At the r2SCAN+rVV10 level, a free-standing (011) film of 8 cation layers cut from polar orthorhombic (Pca21) HfO2 (polar axis c, with 2 × (F⁻ added on the positive face and O replaced by F on the negative face) per 37 Å² cell) (remark: the same calculation in HSE06 missed its lab check; it may have no barrier to the lower form; only metastable; the k-mesh can miss a band edge) shows a bulk-based ionization potential (IP) of the positive polar face of 6.30 eV and an E$_{vac}$ − E$_{VBM}$(bulk) at the negative polar surface of 5.94 eV. At the HSE06 on r2SCAN+rVV10 geometries level, a free-standing (111) film of 2 cation layers cut from polar orthorhombic (Pca21) ZrO2 (polar axis c, with 4 H2O taken up on each face and 1 × (H⁺ taken off on the positive face and H⁺ added on the negative face) per 46 Å² cell) (remark: not checked against measurements; some molecules are loosely bound and turn easily; sensitive to the arrangement of H; the k-mesh can miss a band edge) shows an ionization energy at the positive polar face of 6.99 eV, an E$_{vac}$ − E$_{VBM}$ at the negative polar surface of 6.31 eV, an electron affinity of the positive polar surface of 1.29 eV, an EA (negative polar face) of 0.61 eV and a computed VBM–CBM gap (counting any surface states) of 5.7 eV. At the one-shot HSE06 on r2SCAN+rVV10 orbitals and geometries level, a free-standing (111) film of 2 cation layers cut from polar orthorhombic (Pca21) Hf0.5Zr0.5O2 (polar axis c, Hf and Zr in alternate planes, bare) (remark: not checked against measurements; the k-mesh can miss a band edge) shows an ionization energy at the positive polar face of 7.24 eV, an E$_{vac}$ − E$_{VBM}$ at the negative polar surface of 7.99 eV, an electron affinity of the positive polar surface of 2.04 eV, an EA (negative polar face) of 2.79 eV and a computed VBM–CBM gap (counting any surface states) of 5.2 eV.